excess oxygen atom in a-Ti42Si8N50, in one cell, at the highest saddle of the easiest endless path, with nearby atoms Ti 1.88, Ti 2.02, Si 2.25 Å away by DFT (r2SCAN) (remark: a learned potential made the glass) → imaginary vibrational frequency of O in the fixed host (lowest of three modes) 323 cm⁻¹, frequency of the second-lowest of the three oxygen vibrational modes with the host held fixed 337 cm⁻¹, oxygen vibrational wavenumber in the fixed host (highest of three modes) 586 cm⁻¹